First-principles data

[DFT (PBEsol)] Fe3Co2Pt2Ni5 in Pmm2, neutral Co-on-Pt antisite (next to 4 Co, 4 Fe, 2 Ni and 2 Pt), 48-atom cell, from the pure elements: defect formation energy = 0.30 eV
[DFT (PBEsol)] MgVO3 in Cmcm, orthorhombic, (010) surface plane, slab thickness = 5.1 Å: electron affinity = 3.54 eV
[DFT (PBEsol)] SrZrPt2 in P4/mmm, tetragonal, (110) surface plane, slab thickness = 4.8 Å: density of states within about 0.2 eV of the Fermi level = 0.654 states/eV per atom
[hybrid DFT (HSE06)] SrLa2S2F4 in I4/mmm, tetragonal, (100) surface plane, slab thickness = 8.0 Å: calculated band gap = 3.51 eV
[DFT (r2SCAN)] Ta3B2 in P4/mbm, tetragonal, Na replacing Ta (Na_Ta) (12-fold site), 1 out of 18: lattice constant a = 6.185 Å, lattice constant c = 3.292 Å, mean distance from the doped site to its 12 nearest neighbours = 2.730 Å, change in volume per atom = -0.058 %
[TM] LaRhGe in C2/m, monoclinic, (010) surface plane, slab thickness = 8.8 Å: density of states within about 0.2 eV of the Fermi level = 0.791 states/eV per atom
[WC] InSbTe2 in R-3m, rhombohedral, (10-10) surface plane, slab thickness = 6.4 Å: electron affinity = 4.39 eV
[DFT (r2SCAN)] Ca2NbN3 in C2/c, monoclinic: bulk modulus = 124 GPa
[r2SCAN+SOC] La2Cu2P3 in P-1, triclinic, S replacing P (S_P) (8-fold site), 1 out of 12 (remark: doubtful: it includes the strain energy of another functional's geometry): substitution energy = -0.84 eV
[PET-OMAD-S (machine-learned potential)] Y8Pt3PSe4 in R-3m, rhombohedral, neutral Y vacancy (V_Y) (next to 1 P, 2 Pt and 3 Se), relative to the pure elements, supercell of 32 atoms: defect formation energy = 3.24 eV
[DFT (r2SCAN)] Ag2PdSn in P-6m2, hexagonal, Li replacing Pd (Li_Pd), 1 out of 9: substitution energy = -0.69 eV
[DFT (r2SCAN)] CaHf2Ni9 in R-3m, rhombohedral, neutral Hf-on-Ni antisite (Hf_Ni) (site 2 of 3), relative to the pure elements, supercell of 36 atoms: defect formation energy = -0.61 eV
[hybrid DFT (HSE06)] CsRb2Cr3Se6 in Cm, monoclinic: energy of formation = -1.05 eV per atom
[DFT (r2SCAN)] Mo3ScCo8 in P-1, triclinic, middle impurity pair: shortest distance between the two Sc atoms = 3.312 Å
[HISS] Ag2AlTe3 in Cc, (010) surface, 19.9 Å film (remark: doubtful: it includes the strain energy of another functional's geometry): surface energy = 0.38 J/m²
[hybrid DFT (HSE06)] RbKNaSb in F-43m, cubic, neutral K vacancy (V_K), 32-atom simulation cell (remark: doubtful: the k-mesh, or the interpolation on it, may be too coarse): calculated widest gap near the Fermi level = 1.064 eV
[HISS] Au6In2Sn in C2/m, monoclinic, (100) surface plane, slab thickness = 6.5 Å (remark: doubtful: it includes the strain energy of another functional's geometry): surface energy = 0.82 J/m²
[BLYP] MoCS in Cmc2_1, orthorhombic, Cl replacing S (Cl_S), 1 out of 12: density of states within about 0.4 eV of the Fermi level = 0.239 states/eV per atom
[DFT (PBEsol)] Co2NiAg in P4mm: energy of formation = 0.20 eV per atom
[DFT (r2SCAN)] Sr2Zr3O8 in C2/m, monoclinic: volume = 15.4 Å³ per atom
[SOGGA] Rh5Cu in P4/mmm: density of states within about 0.2 eV of the Fermi level = 1.333 states/eV per atom
[OFR2] CaAu2 in Imma, orthorhombic: density of states within about 0.4 eV of the Fermi level = 0.326 states/eV per atom
[BLYP] Li2BaMg2Si2 in R-3m, rhombohedral, Ga replacing Li (Ga_Li), 1 out of 14: density of states within about 0.4 eV of the Fermi level = 0.149 states/eV per atom
[AM05] La3NiAl5 in P31m, trigonal, neutral Ni-on-Al antisite (Ni_Al) (9-fold site), relative to the pure elements, supercell of 27 atoms (remark: doubtful: it includes the strain energy of another functional's geometry): defect formation energy = 0.12 eV
[DFT (PBEsol)] TaVCuPtPd12 in Immm, orthorhombic: volume = 14.4 Å³ per atom
[DFT (PBEsol)] MnRhP in Pnma, (001) surface, 14.0 Å film: surface energy = 1.91 J/m²
[r2SCAN+D4] RbK4F5 in C2/m, monoclinic (remark: doubtful): hole mass (harmonic mean over directions) = 2.906 m_e
[r2SCAN+D4] In2GaAl2As5 in Imm2, (010) surface, 8.3 Å film: ionization potential = 5.27 eV
[hybrid DFT (HSE06)] Cs8AgAu3Bi4 in C2/m, monoclinic: calculated band gap = 1.35 eV
[DFT (r2SCAN)] PtPd4Ag4 in I4/mmm, tetragonal: density of states within about 0.4 eV of the Fermi level = 0.587 states/eV per atom
[hybrid DFT (HSE06)] Sr2TiGaO6 in Fm-3m, cubic, neutral O vacancy (V_O), 30-atom simulation cell (remark: doubtful: the average over energy may be far from the value at the Fermi level itself, and can even change the other way): density of states within about 0.4 eV of the Fermi level = 0.264 states/eV per atom
[GFN1-xTB (tight binding)] SnGe14C in P3m1: density of states within about 0.4 eV of the Fermi level = 0.146 states/eV per atom